First-principles data

* scheelite-type barium tungsten oxide (space group I4₁/a): MVS calculated widest gap near the Fermi level 5.546 eV, calculated gap between filled and empty levels 5.546 eV
* intermetallic Mg₂IrAl₃ (space group R3̄m), Ag substituting for Ir (AgIr), 1 out of 8: DFT (LDA) density of states within about 0.4 eV of the Fermi level 0.367 states/eV per atom
* Ga₄Al₂N₅P (space group Cm), neutral vacancy on the N sublattice (VN) (site 4 of 5), 36 atoms per supercell, pure elements as reference: SG4 formation energy 3.72 eV
* GaAl₂N₂As (space group P3m1), neutral vacancy on the N sublattice (VN) (site 1 of 4), 48 atoms per supercell, pure elements as reference: DFT-r2SCAN formation energy 2.76 eV